LaIrSn3 (No. 107) by r2SCAN => bare intraband plasma frequency ħω_p 3.27 eV, minimum principal-axis bare plasma energy ħω_p,min 3.13 eV, lowest plasmon excitation energy 13.67 eV, solar absorptance of an opaque sample 44 %, visible transmittance T_vis at a film thickness of 10 nm 22 %, hyperbolic bandwidth 0.00 eV
BaNiSi (No. 64) by r2SCAN => formation enthalpy -0.5 eV/atom